Calculated properties

Crystal	Space group	System	Theory	Remark	Result
TaMoN	P4/nmm	Ca substituting for Ta, 1 in 8	r²SCAN	-	substitution energy E_sub 0.32 eV
Ti5V3Al2N6	P3m1	Hf substituting for Ti (site 3 of 5), 5% Hf	GGA-PBEsol	-	electronic DOS in a window of about ±0.4 eV centered on the Fermi energy 0.506 states/eV per atom
ZrS2I2	C2/m	neutral I on the S site (site 1 of 2), 30 atoms per supercell	r²SCAN+D3(BJ)	-	largest host-atom relaxation distance 0.345 Å
Sc4IrNi2Cu	R-3m	-	PET-OMat-S (machine-learned potential)	-	ΔEf -0.60 eV per atom
Al2Te3	I41md	neutral Te vacancy (2-fold site), 40-atom cell, Te-rich	LDA	-	E_form 2.35 eV
MoRu7	P-6m2	(11-20) surface, 4.1 Å film	r²SCAN+SOC	doubtful: it includes the strain energy of another functional's geometry	surface energy per unit area 3.15 J/m2
ScSbO4(001) slab	P21/c	t_film = 5.3 Å	HISS	-	calculated bandgap 4.88 eV
Sc2HfNiCu2Al3(010) slab	Amm2	t_film = 6.0 Å	r²SCAN+rVV10	-	calculated bandgap 0.00 eV